Calculated properties

* tetragonal HfCuGeSi (P4/nmm, #129): PBEsol (remark: without LO-TO splitting) highest Γ-point phonon frequency 353 cm-1